Computed values

PET-OMAD-S (machine-learned potential) gives Ca4PTe2Cl in I4/mmm a bulk modulus of 37 GPa.